Calculations on the reaction [C8H17O3P]H* + Ru(EtCp)2 → [C8H17O3P]Ru(EtCp)* + EtCpH (Ru(EtCp)2 = bis(ethylcyclopentadienyl)ruthenium) at a full inhibitor layer of octylphosphonic acid (bound by OctPO3H2 + NH2* → PC8H18O3* + NH3; 4.3 per nm²) on a-Si₃N₄ with 4.3 NH₂/nm² and 4.3 NH/nm² (at a gas pressure of 10 Pa, in a 1.16 nm² simulation cell) with transition-state theory on r2SCAN+rVV10 (remark: not checked against measurements; from a constrained structure, not a true saddle; its edge-sharing tetrahedra may be unusually reactive; one patch of a glass that a learned potential made; the slab has a lower form; with estimated vibrations) yield an Arrhenius activation energy E_a with the adsorbed state as initial state, T = 250 °C of 7.49 eV, a lg(A/s⁻¹) for the forward reaction of the adsorbed reactant, T = 250 °C of 12.9, a base-10 logarithm of the unimolecular rate constant from the adsorbed state in s⁻¹ at 250 °C of -59.2 and a log10 of the fraction of impinging molecules that react at 250 °C of -72.6.
With transition-state theory on rev-vdW-DF2//r2SCAN+rVV10, we obtain for the reaction Ge-H* + SiH3Cl → Ge-Cl* + SiH4 on H-terminated Si₀.₅Ge₀.₅(100)-(2×1) (one H per dimer atom) (at a gas pressure of 10 Pa, in a 1.22 nm² simulation cell) (remark: this method missed its lab check on sticking probabilities; one random arrangement of the alloy) an Arrhenius activation energy E_a with the adsorbed state as initial state, T = 250 °C of 1.39 eV, a base-10 logarithm of the unimolecular rate constant from the adsorbed state in s⁻¹ at 250 °C of -1.0, a log10 of the back-reaction rate constant in s⁻¹ at 250 °C of -0.6 and a log10 of the fraction of impinging molecules that react at 250 °C of -14.7.
With transition-state theory on rev-vdW-DF2//r2SCAN+rVV10, we obtain for the reaction Hf(NEtMe)4 → C12H31HfN4* + H* (by C-H scission; Hf(NEtMe)4 = tetrakis(ethylmethylamido)hafnium) at a full inhibitor layer of pyridine (bound by pyridine → pyridine*; 2.5 per nm²) on bare ruthenium(0001) (at a gas pressure of 10 Pa, in a 1.57 nm² simulation cell) (remark: not checked against measurements; the inhibitors move aside, over an unknown barrier; with estimated vibrations) an Arrhenius activation energy E_a with the adsorbed state as initial state, T = 250 °C of 0.93 eV and a base-10 logarithm of the unimolecular rate constant from the adsorbed state in s⁻¹ at 250 °C of 0.8.
With transition-state theory on ωB97M-V//r2SCAN+rVV10, we obtain for the reaction O-H* + Hf(MeCp)2Me2 → O-Hf(MeCp)2Me* + CH4 (Hf(MeCp)2Me2 = dimethylbis(methylcyclopentadienyl)hafnium) at a full inhibitor layer of acetylacetone (enol) (bound by Hacac + OH* → C5H7O2* + H2O; 3.3 per nm²), less one molecule per cell, on amorphous HfO2 with 6.7 OH per nm² (1.19 nm² cell, gas at 10 Pa) (remark: not checked against measurements; a surface atom is drawn up, over an unknown barrier; an unconfirmed saddle; one patch of a glass that a learned potential made; with estimated vibrations) an Arrhenius activation energy E_a with the adsorbed state as initial state, T = 250 °C of 1.99 eV, a base-10 logarithm of the unimolecular rate constant from the adsorbed state in s⁻¹ at 250 °C of -7.9, a log10 of the back-reaction rate constant in s⁻¹ at 250 °C of -11.6 and a log10 of the fraction of impinging molecules that react at 250 °C of -19.5.